First-principles data

Crystal & Symmetry & System & Theory & Remark & Result \\
\hline
HfSi7C8 & Pm, monoclinic & - & TPSS & - & mean electron mass 0.42 electron masses \\
Al4Se3S & P3m1, trigonal & - & PBE+D3(BJ) & - & mean electron mass 0.48 electron masses \\
C & - & nanosheet, +4% uniaxial strain in its plane, at right angles to a shortest lattice vector & LCBOP (force field) & - & lowest optical phonon at the zone centre (negative if imaginary) 829.6 cm⁻¹ \\
In2AlSb3 & P3m1, trigonal & - & DFT-LDA & - & volume 31.6 Å³ per atom \\
WMoSe2Te2 & P3m1, trigonal & -0.75% uniaxial strain along [11-20] & rev-vdW-DF2 & - & lattice constant a 3.415 Å; lattice constant c 13.61 Å; density 8.407 g/cm³; mean distance to the nearest neighbour 2.610 Å; shortest distance from W to its first shell of neighbours 2.558 Å; longest distance from W to its first shell of neighbours 2.728 Å \\
ScTiN2 & P4/mmm, tetragonal & - & GGA-PBE & - & density 4.786 g/cm³; mean distance to the nearest neighbour 2.135 Å; lattice constant a 3.096 Å; lattice constant c 13.12 Å; mean distance from the Sc site to its 6 nearest neighbours 2.213 Å \\
Al2TaNbO8 & Pnc2, orthorhombic & +1.5% biaxial strain in the (100) plane, other dimensions held & MACE-MPA-0 (machine-learned potential) & - & energy relative to the unstrained cell 6.951 meV/atom; mean in-plane stress, positive in tension 6.920 GPa \\
Ca2HfSnO6 & Amm2, orthorhombic & - & GGA-PBEsol & - & density 5.852 g/cm³; mean distance to the nearest neighbour 2.093 Å; lattice constant a 4.039 Å; lattice constant b 8.060 Å; lattice constant c 8.252 Å; mean distance from the Ca site to its 4 nearest neighbours 2.453 Å \\
Ba2SrZr2SnO9 & P3m1, trigonal & +2% biaxial strain in the (0001) plane & PBE0@PBE & - & theoretical band gap 6.24 eV \\
HfZrTi2S8 & Pm, monoclinic & - & MACE-MPA-0 (machine-learned potential) & - & energy of formation -1.31 eV per atom \\
InScO3 & P3m1, trigonal & -1.2% biaxial strain in the (11-20) plane & r²SCAN & - & energy relative to the unstrained cell 2.462 meV/atom; mean in-plane stress, positive in tension -2.526 GPa \\
W4GeSi7 & Amm2, orthorhombic & - & MACE-MPA-0 (machine-learned potential) & - & energy of formation -0.30 eV per atom \\
B2 NiAl & Pm-3m, cubic & -2.4% uniaxial strain along [001] & EAM (force field) & without LO-TO splitting & top optical phonon 327 cm⁻¹ \\
AgMo3 & Cmmm, orthorhombic & - & SevenNet-l3i5 (machine-learned potential) & - & lowest optical phonon at the zone centre (negative if imaginary) 12.82 cm⁻¹ \\
Ag3In3SnSb & Pmm2, orthorhombic & - & GGA-PBEsol & doubtful: the k-mesh, or the interpolation on it, may be too coarse & density of states within about 0.2 eV of the Fermi level 0.370 states/eV per atom \\
YPtBi & F-43m & - & r²SCAN & - & volume 25.1 Å³ per atom \\